Calculated properties

| Formula | Space group | Case | Theory | Average distance between the defect C atom and 4 neighboring B atoms [Å] |
|---|---|---|---|---|
| BN | F-43m | C on N's site next to S on N's site, charge 0, Cs symmetry | HSE06 at r²SCAN's lattice | 1.554 |